crystal & symmetry & system & method & integrated spin density summed over all Cd sites [electrons] & integrated spin density summed over all Ga sites [electrons] & integrated spin density summed over all P sites [electrons] & integrated spin density summed over all Zn sites [electrons] \\
\hline
zinc-blende GaP & F-43m & Cd on Ga's site next to Zn on Ga's site, charge -1, spin 1/2, about Cs symmetry & DD-PBE0 on HSE06 geometries & 0.04 & 0.07 & 0.86 & 0.03 \\